formula, symmetry, system, theory, remark, result
Ru2WV3, Cmmm, -, r2SCAN+SOC, -, DOS within ~0.4 eV of EF 0.913 states/eV per atom
CoNi3Cu2Al6, P4mm, -, PBEsol+DMFT, -, largest persistent d-electron local moment in the paramagnet 0.295 μ_B; largest unscreened (instantaneous) d-shell local moment 1.332 μ_B
Hg3CdSe2Te2, R3m, "neutral Hg vacancy defect (next to 1 Se and 3 Te), 32-atom cell, μi = μi(pure element)", MS-PBEl, doubtful: it includes the strain energy of another functional's geometry, E_f 1.33 eV
Mo6IrCu, Pm-3, -, HSE06, -, DOS within ~0.4 eV of EF 0.844 states/eV per atom
CsMnTe2, P-1, "neutral Te vacancy (8-fold site), 32-atom cell", N12, "doubtful: the moment doesn't fit the electron count, so bands are partly filled on this k-mesh", M_tot per cell 1.675 μ_B; maximum spin magnetic moment on a single atom 3.871 μ_B
IrRbCsClBr5, Imm2, -, PBEsol, -, DOS within ~0.4 eV of EF 0.647 states/eV per atom; spin polarization near EF -31.47 %; maximum spin magnetic moment on a single atom 0.485 μ_B; ΔH_mix relative to Cs2IrClBr5 (I4mm) and Rb2IrClBr5 (I4mm) 1.453 meV/atom
ZnCd4STe4, Imm2, -, r2SCAN, doubtful: it includes the strain energy of another functional's geometry, E_f -0.58 eV per atom
CrCo5As, P4/mmm, -, PBEsol, -, DOS within ~0.4 eV of EF 1.039 states/eV per atom; spin polarization near EF -18.89 %; maximum spin magnetic moment on a single atom 0.704 μ_B
GaPt9Hf2, P4/mmm, "neutral Pt vacancy defect (site 2 of 4), 24 atoms per supercell", r2SCAN, -, mean outward NN displacement Δr around the defect -0.026 Å; maximum atomic displacement in the host lattice 0.051 Å
(010)-oriented RhAsS surface, Pmn2_1, 9.4 Å thick, r2SCAN, -, mean distance to the closest neighbouring atom 2.290 Å; slab thickness between the outermost nuclei 8.862 Å; closest atom–atom distance 2.233 Å
AlGa3BAs5, Cm, "Ga-site Fe (site 2 of 3), 1 out of 15", r2SCAN+rVV10, -, calculated widest band gap in the vicinity of the Fermi level 0.368 eV; calculated HOMO-LUMO gap 0.368 eV
BiY4La4Sb3, I4mm, -, SevenNet-l3i5 (machine-learned potential), -, transverse elastic wave velocity in the polycrystal 1.545 km/s; elastic-constant Debye temperature TD 164.6 K
CaBaC2O6, P2_1/m, -, PBEsol, -, calculated widest band gap in the vicinity of the Fermi level 4.675 eV; calculated HOMO-LUMO gap 4.675 eV
CdKCs2F6, C2/m, "neutral F vacancy defect (4-fold site), 30-atom cell, μi = μi(pure element)", GAM, doubtful: it includes the strain energy of another functional's geometry, E_f 0.41 eV
Al2Se5, C2/m, "two-dimensional crystal, 4 layers thick", r2SCAN, -, ionization potential 5.50 eV
YNi2CuGa4, R-3m, "(11-20) surface, 4.1 Å film", r2SCAN, -, DOS within ~0.2 eV of EF 0.597 states/eV per atom
(110)-oriented SnRuMn2 surface, F-43m, 8.6 Å thick, HSE06, -, calculated Eg 0.00 eV
(11-20)-oriented ScKSe2 surface, R3m, 5.9 Å thick, mBEEF, doubtful: it includes the strain energy of another functional's geometry, surface energy σ 0.57 J/m^2
SnZnCa, F-43m, -, HSE06, -, calculated Eg 0.00 eV
(11-20)-oriented CuNiBa2 surface, R3m, 8.6 Å thick, SOGGA, -, work function 2.45 eV
Hf4Ti2CN5, P1, "neutral C-on-N antisite (site 3 of 5), 24-atom cell", SCAN+rVV10, -, DOS within ~0.4 eV of EF 0.290 states/eV per atom
Sc3Te4, Cmmm, "Sc-site Zr (site 1 of 2), 1 out of 12", r2SCAN, -, DOS within ~0.4 eV of EF 0.417 states/eV per atom
MgLaPd2Al, P4/nmm, "(100) surface, 10.7 Å film", PBEsol, -, calculated Eg 0.00 eV
Cu3Mg2Ge, R-3m, "neutral interstitial B, 24 atoms per supercell", mBEEF, -, DOS within ~0.4 eV of EF 0.237 states/eV per atom